Relaxed structures from a DFT study of N on O's site next to Sr on Hf's site in HfZrO4 (Pc); polar orthorhombic phase, Hf and Zr in alternate (001) planes, at a 3-fold site of O

They can include metastable forms, forms that only their symmetry keeps from distorting, and reference structures, such as a clean host or a free molecule. Many lattices were held, and may come from another functional. Learned potentials proposed many of the starting structures, and made any amorphous part.

A supercell with the defect (15 Hf, 1 N, 63 O, 1 Sr and 16 Zr atoms, charge +2, net moment 1 μB), relaxed in r2SCAN:
96
Lattice="10.5309 0 -0.0159 -0.0154 5.0511 10.1562 5.2654 -10.1022 -0.008" pbc="T T T"
Hf 10.699 -8.907 -0.005
Hf 5.426 -3.873 -0.006
Hf 2.834 -1.172 -0.003
O 6.646 -5.292 1.244
O 11.918 -5.262 1.183
O 4.029 -4.875 1.249
O 9.297 -4.856 1.218
O 9.226 0.298 1.161
O 1.39 -0.194 1.261
O 6.652 -0.218 1.277
O 4.035 0.181 1.272
O 8.603 -7.242 1.737
O 5.958 -7.97 1.809
O 5.914 -2.914 1.822
O 11.184 -2.948 1.824
O 3.31 -2.177 1.807
O 8.555 -2.176 1.768
O 11.204 -7.96 1.857
O 13.821 -7.191 1.853
Zr 10.248 -1.176 2.169
Zr 13.021 -3.965 2.405
Zr 7.796 -8.857 2.472
Zr 5.084 -6.261 2.525
Zr 10.388 -6.193 2.542
Zr 7.691 -3.932 2.48
Zr 5.091 -1.189 2.53
Zr 7.707 1.185 2.537
O 11.869 -5.276 3.714
O 8.963 -5.026 3.693
O 6.435 -5.254 3.807
O 3.848 -4.79 3.812
O 6.463 -0.173 3.835
O 9.178 -0.123 3.751
O 3.885 0.248 3.842
O 1.267 -0.391 3.924
N 11.361 -1.669 4.059
O 12.405 -2.493 4.209
O 15.052 -7.251 4.35
O 7.339 -2.866 4.319
O 1.878 2.076 4.325
O 9.815 -7.222 4.354
O 4.584 -2.174 4.389
O 7.241 2.143 4.412
Hf 8.022 -6.283 5.064
Hf 13.294 -6.156 5.054
Hf 5.453 -3.9 5.06
Sr 10.458 -3.772 5.089
Hf 7.923 -1.095 5.126
Hf 5.466 1.253 5.08
Hf 10.671 1.257 5.177
Hf 3.084 -1.029 5.272
O 6.614 -5.273 6.32
O 14.572 -4.826 6.287
O 12.019 -0.135 6.321
O 9.283 0.197 6.295
O 11.954 -5.271 6.375
O 9.128 -5.024 6.416
O 6.694 -0.163 6.388
O 4.185 0.207 6.422
O 8.746 -2.269 6.656
O 6.049 -2.848 6.819
O 3.319 2.768 6.833
O 3.435 -2.175 6.931
O 5.971 2.193 6.894
O 11.185 2.165 6.92
O 8.608 2.921 6.916
O 11.355 -2.773 7.086
Zr 10.348 -6.225 7.593
Zr 15.618 -6.181 7.602
Zr 7.752 -3.905 7.571
Zr 12.974 -3.879 7.605
Zr 10.382 -1.157 7.619
Zr 7.734 1.253 7.623
Zr 5.189 -1.219 7.707
Zr 2.495 1.189 7.698
O 14.41 -4.844 8.842
O 6.524 -5.228 8.878
O 11.735 -5.236 8.895
O 9.136 -4.833 8.919
O 11.76 -0.205 8.88
O 6.513 -0.147 8.912
O 3.866 0.167 8.919
O 9.128 0.233 8.863
O 7.147 -2.804 9.36
O 9.788 -2.165 9.414
O 4.505 2.847 9.415
O 12.471 -2.926 9.542
O 4.554 -2.173 9.489
O 1.89 2.186 9.479
O 7.15 2.207 9.451
O 9.819 2.944 9.545
Hf 5.458 -3.853 10.108
Hf 13.313 -1.207 10.134
Hf 8.072 -1.141 10.115
Hf 10.672 1.167 10.116
Hf 7.991 3.93 10.087

A supercell with the defect (15 Hf, 1 N, 63 O, 1 Sr and 16 Zr atoms, charge +2, net moment 1 μB), relaxed in HSE06:
96
Lattice="10.5309 0 -0.0159 -0.0154 5.0511 10.1562 5.2654 -10.1022 -0.008" pbc="T T T"
Hf 10.693 -8.901 0.009
Hf 13.326 -6.267 -0.012
Hf 5.421 -3.869 0.005
Hf 2.829 -1.177 0.012
O 6.653 -5.281 1.25
O 11.929 -5.253 1.187
O 9.305 -4.871 1.222
O 9.233 0.286 1.158
O 4.033 -4.886 1.26
O 1.392 -0.188 1.277
O 6.659 -0.21 1.288
O 4.039 0.171 1.286
O 8.613 -7.258 1.724
O 8.568 -2.201 1.739
O 5.973 -7.952 1.793
O 11.214 -7.947 1.846
O 13.835 -7.212 1.84
O 5.926 -2.898 1.809
O 11.195 -2.936 1.805
O 3.323 -2.195 1.795
Zr 10.233 -1.183 2.168
Zr 13.019 -3.968 2.408
Zr 7.795 -8.854 2.481
Zr 5.082 -6.265 2.534
Zr 10.386 -6.195 2.547
Zr 7.686 -3.934 2.488
Zr 5.087 -1.192 2.544
Zr 7.704 1.179 2.547
O 11.861 -5.268 3.712
O 8.959 -5.027 3.696
O 9.13 -0.164 3.725
O 6.423 -5.241 3.808
O 3.835 -4.805 3.814
O 6.441 -0.163 3.847
O 1.236 -0.387 3.948
O 3.864 0.236 3.85
N 11.356 -1.655 4.04
O 12.389 -2.465 4.197
O 15.046 -7.263 4.335
O 9.806 -7.232 4.333
O 7.333 -2.855 4.298
O 1.87 2.093 4.312
O 4.574 -2.185 4.377
O 7.227 2.152 4.395
Hf 8.028 -6.282 5.073
Hf 13.289 -6.161 5.059
Hf 5.447 -3.899 5.069
Sr 10.464 -3.775 5.103
Hf 7.916 -1.105 5.137
Hf 5.461 1.261 5.09
Hf 10.685 1.288 5.219
Hf 3.087 -1.034 5.293
O 6.621 -5.261 6.326
O 14.577 -4.834 6.292
O 12.048 -0.104 6.337
O 9.308 0.178 6.288
O 11.966 -5.264 6.389
O 9.135 -5.034 6.429
O 6.714 -0.148 6.401
O 4.208 0.185 6.429
O 8.753 -2.282 6.652
O 6.068 -2.832 6.801
O 3.339 2.747 6.813
O 3.458 -2.191 6.928
O 0.679 2.195 6.937
O 5.984 2.211 6.88
O 8.629 2.896 6.89
O 11.381 -2.74 7.059
Zr 10.346 -6.23 7.606
Zr 15.607 -6.173 7.614
Zr 7.751 -3.908 7.578
Zr 12.968 -3.871 7.612
Zr 10.381 -1.161 7.627
Zr 7.732 1.257 7.633
Zr 5.2 -1.228 7.718
Zr 2.507 1.195 7.719
O 14.388 -4.856 8.84
O 6.507 -5.212 8.883
O 11.718 -5.222 8.902
O 9.119 -4.845 8.929
O 11.745 -0.189 8.882
O 6.502 -0.135 8.92
O 3.858 0.153 8.926
O 9.113 0.222 8.862
O 7.134 -2.789 9.338
O 9.776 -2.177 9.396
O 7.131 2.223 9.427
O 4.487 2.832 9.396
O 12.454 -2.914 9.525
O 4.544 -2.185 9.475
O 1.88 2.198 9.469
O 9.802 2.931 9.512
Hf 5.458 -3.844 10.12
Hf 8.069 -1.145 10.121
Hf 10.668 1.173 10.121
Hf 7.982 3.928 10.089

A supercell with the defect (15 Hf, 1 N, 63 O, 1 Sr and 16 Zr atoms, charge +2, net moment 1 μB), relaxed in PBEsol:
96
Lattice="10.5309 0 -0.0159 -0.0154 5.0511 10.1562 5.2654 -10.1022 -0.008" pbc="T T T"
Hf 10.697 -8.907 -0.002
Hf 5.426 -3.873 -0.006
Hf 2.832 -1.173 0
O 6.644 -5.294 1.25
O 11.914 -5.266 1.189
O 9.295 -4.858 1.224
O 9.219 0.302 1.165
O 4.027 -4.878 1.255
O 1.388 -0.196 1.277
O 6.649 -0.221 1.285
O 4.033 0.178 1.281
O 8.609 -7.246 1.732
O 5.963 -7.964 1.806
O 5.915 -2.913 1.82
O 11.19 -2.949 1.816
O 3.314 -2.185 1.806
O 8.552 -2.188 1.752
O 11.207 -7.956 1.854
O 13.824 -7.196 1.853
Zr 10.234 -1.185 2.166
Zr 13.016 -3.972 2.402
Zr 7.791 -8.858 2.473
Zr 5.078 -6.26 2.524
Zr 10.383 -6.188 2.54
Zr 7.685 -3.936 2.479
Zr 5.086 -1.19 2.533
Zr 7.701 1.179 2.537
O 11.866 -5.272 3.717
O 8.966 -5.018 3.697
O 9.167 -0.138 3.747
O 6.435 -5.257 3.81
O 3.846 -4.791 3.815
O 6.456 -0.173 3.839
O 3.882 0.249 3.847
N 11.361 -1.662 4.023
O 1.264 -0.376 3.958
O 12.403 -2.484 4.183
O 9.815 -7.218 4.345
O 15.052 -7.249 4.345
O 7.328 -2.868 4.311
O 1.88 2.076 4.323
O 4.58 -2.173 4.385
O 7.241 2.141 4.406
Hf 8.025 -6.282 5.062
Hf 13.294 -6.156 5.053
Hf 5.455 -3.899 5.058
Sr 10.469 -3.773 5.099
Hf 7.921 -1.1 5.128
Hf 5.464 1.254 5.078
Hf 10.673 1.265 5.187
Hf 3.085 -1.029 5.279
O 6.616 -5.269 6.328
O 14.572 -4.827 6.293
O 12.021 -0.131 6.34
O 9.283 0.193 6.3
O 11.954 -5.271 6.385
O 9.13 -5.023 6.422
O 6.694 -0.161 6.396
O 4.19 0.206 6.433
O 8.751 -2.276 6.653
O 6.056 -2.844 6.814
O 3.328 2.763 6.826
O 3.445 -2.183 6.932
O 0.662 2.173 6.938
O 5.975 2.199 6.889
O 8.615 2.915 6.911
O 11.37 -2.759 7.075
Zr 10.343 -6.226 7.596
Zr 15.614 -6.175 7.602
Zr 7.75 -3.906 7.57
Zr 12.971 -3.881 7.607
Zr 10.379 -1.153 7.616
Zr 7.729 1.253 7.621
Zr 5.189 -1.222 7.708
Zr 2.497 1.189 7.702
O 14.407 -4.844 8.845
O 6.522 -5.23 8.884
O 11.729 -5.234 8.898
O 9.132 -4.834 8.924
O 11.757 -0.205 8.886
O 6.512 -0.147 8.916
O 3.865 0.165 8.923
O 9.124 0.233 8.864
O 7.147 -2.807 9.353
O 9.787 -2.166 9.404
O 7.146 2.208 9.441
O 4.502 2.846 9.408
O 12.469 -2.93 9.535
O 4.554 -2.173 9.486
O 1.891 2.182 9.476
O 9.818 2.947 9.536
Hf 5.46 -3.855 10.112
Hf 13.312 -1.21 10.134
Hf 8.072 -1.142 10.112
Hf 10.672 1.168 10.113
Hf 7.989 3.931 10.083

A supercell with the defect (15 Hf, 1 N, 63 O, 1 Sr and 16 Zr atoms, charge +2, net moment 1 μB), relaxed in RPBE:
96
Lattice="10.5309 0 -0.0159 -0.0154 5.0511 10.1562 5.2654 -10.1022 -0.008" pbc="T T T"
Hf 10.703 -8.907 -0.014
O 6.637 -5.305 1.241
O 11.905 -5.277 1.181
O 4.021 -4.867 1.242
O 9.288 -4.842 1.217
O 9.216 0.311 1.165
O 1.387 -0.2 1.259
O 6.643 -0.23 1.271
O 4.027 0.191 1.265
O 5.945 -7.981 1.833
O 8.597 -7.23 1.755
O 11.177 -2.961 1.836
O 5.905 -2.927 1.843
O 3.298 -2.169 1.825
O 8.542 -2.165 1.796
O 11.196 -7.971 1.877
O 13.811 -7.18 1.874
Zr 10.252 -1.182 2.162
Zr 13.017 -3.968 2.396
Zr 7.793 -8.856 2.463
Zr 5.082 -6.257 2.515
Zr 10.389 -6.187 2.536
Zr 7.692 -3.936 2.473
Zr 5.088 -1.188 2.516
Zr 7.709 1.18 2.528
O 11.866 -5.274 3.712
O 8.972 -5.018 3.687
O 6.443 -5.268 3.8
O 3.85 -4.77 3.805
O 6.476 -0.188 3.818
O 9.207 -0.101 3.756
O 3.895 0.26 3.829
O 1.277 -0.401 3.912
N 11.355 -1.682 4.057
O 12.403 -2.518 4.217
O 7.361 -2.889 4.337
O 1.895 2.054 4.34
O 9.835 -7.202 4.373
O 15.069 -7.225 4.365
O 4.601 -2.158 4.397
O 7.269 2.12 4.427
Hf 13.29 -6.151 5.047
Hf 8.02 -6.286 5.056
Hf 5.458 -3.9 5.052
Sr 10.44 -3.761 5.081
Hf 7.93 -1.097 5.113
Hf 5.471 1.249 5.068
Hf 10.658 1.248 5.154
Hf 3.083 -1.027 5.259
O 6.603 -5.286 6.318
O 14.56 -4.815 6.283
O 11.996 -0.155 6.316
O 9.263 0.208 6.298
O 11.933 -5.272 6.362
O 9.121 -5.012 6.406
O 6.678 -0.181 6.379
O 4.167 0.228 6.419
O 8.741 -2.262 6.67
O 6.035 -2.861 6.842
O 3.419 -2.166 6.943
O 11.165 2.145 6.937
O 5.961 2.182 6.91
O 3.305 2.785 6.86
O 8.591 2.939 6.947
O 11.337 -2.791 7.103
Zr 10.345 -6.219 7.578
Zr 15.619 -6.183 7.592
Zr 7.75 -3.906 7.566
Zr 12.971 -3.888 7.594
Zr 10.381 -1.152 7.609
Zr 7.732 1.247 7.61
Zr 5.181 -1.213 7.696
Zr 2.486 1.181 7.681
O 14.424 -4.828 8.834
O 6.536 -5.247 8.87
O 11.744 -5.25 8.88
O 9.148 -4.819 8.905
O 6.525 -0.161 8.899
O 11.773 -0.223 8.873
O 3.875 0.182 8.907
O 9.139 0.246 8.853
O 7.173 -2.83 9.38
O 9.808 -2.145 9.429
O 4.533 2.872 9.431
O 4.578 -2.151 9.503
O 1.912 2.163 9.488
O 7.178 2.181 9.47
O 12.495 -2.949 9.552
O 9.845 2.97 9.573
Hf 5.461 -3.859 10.101
Hf 13.315 -1.207 10.124
Hf 8.075 -1.139 10.108
Hf 5.416 1.179 10.142
Hf 10.676 1.167 10.106
Hf 2.822 3.879 10.141
Hf 7.996 3.929 10.08
